Compound, Symmetry, System, Method, Defect formation enthalpy ΔH_f [eV]
indium gallium aluminum nitride In2GaAl2N5, "I-4m2, no. 119", "neutral aluminum vacancy (V_{Al}), 50-site supercell, all Δμ = 0 relative to the elemental phases", PBEsol, 9.14